Simulation summary

## thortveitite-type In2Ge2O7 (C2/m), (110) surface, 5.3 Å film
DFT (PBE) results
average nearest-neighbour interatomic distance: 1.844 Å
extent of the slab's atomic coordinates along the surface normal: 4.480 Å
minimum nearest-neighbour distance: 1.768 Å

## LaPd2Zn(10-10) slab (P6_3/mmc), 3.8 Å film
DFT (PBEsol) results
average nearest-neighbour interatomic distance: 2.591 Å
extent of the slab's atomic coordinates along the surface normal: 2.504 Å
minimum nearest-neighbour distance: 2.588 Å

## ordered InSe0.5S0.5 (P6_3mc), nanosheet, 3 layers
r2SCAN+D3(BJ) results
remark: doubtful
conduction band minimum below the vacuum level: 4.81 eV

## Sc3BiO4S2 (Amm2)
DFT (PBEsol) results
crystallographic density D_x: 5.324 g/cc
average nearest-neighbour interatomic distance: 2.266 Å
unit-cell parameter a: 5.112 Å
b: 5.111 Å
unit-cell parameter c: 11.27 Å
average distance between Bi and its 4 nearest neighbours: 2.276 Å

## CuPt-ordered InSb0.5As0.5 (R3m)
WC results
enthalpy of formation: -0.13 eV/atom

## Ag3NO4 (P-43n)
DFT (r2SCAN) results
remark: doubtful: the gap is so narrow that the bands may be crossed or inverted
calculated bandgap: 0.14 eV

## pyrite-type PtSb2 (Pa-3), (001) surface, 9.8 Å film
MACE-MPA-0 (machine-learned potential) results
surface energy per unit area: 0.62 J/m2

## TiGeO4(010) slab (Cmmm), 9.6 Å film
DFT (r2SCAN) results
average nearest-neighbour interatomic distance: 1.881 Å
extent of the slab's atomic coordinates along the surface normal: 8.905 Å
minimum nearest-neighbour distance: 1.808 Å

## AuCuSn2 (P-3m1)
PET-OMat-S (machine-learned potential) results
Voigt–Reuss–Hill shear modulus: 28.49 GPa
Hill-averaged Young's modulus: 75.77 GPa
C11: 101.6 GPa
C12: 56.38 GPa
C13: 54.70 GPa
C33: 139.6 GPa

## ordered Ba0.75Sr0.25 (Fm-3m)
DFT (r2SCAN) results
bulk modulus: 9 GPa

## Ni2Si (Pnma), (100) surface, 5.0 Å film
DFT (PBE) results
work function: 4.78 eV
observed: Ni2Si (Pnma): work function = 4.94 eV

## In2NP (P3m1), (11-20) surface, 3.9 Å film
WC results
calculated lowest direct band-gap energy E_dir: 1.898 eV

## In5P2As2Sb (Imm2)
MACE-MPA-0+D3(BJ) (machine-learned potential) results
enthalpy of formation: -0.14 eV/atom

## Ga4AlP3As2 (Cm), neutral P vacancy (V(P)) (next to 2 Al and 2 Ga), 30-atom cell, from the pure elements
DFT (PBE) results
E_f: 3.72 eV

## PtSTe (P-3m1), neutral S antisite on the Pt site (S(Pt)) (next to 6 S), 24-atom cell, from the pure elements
DFT (r2SCAN) results
remark: doubtful: it includes the strain energy of another functional's geometry
E_f: 2.22 eV

## Y2ScAlN4 (R-3m), N-site C (C(N)) (next to 3 Al and 3 Y), 1 in 16
DFT (PBE) results
net spin magnetisation per cell: 0.926 μ_B
highest spin magnetic moment among all atomic sites: 0.358 μ_B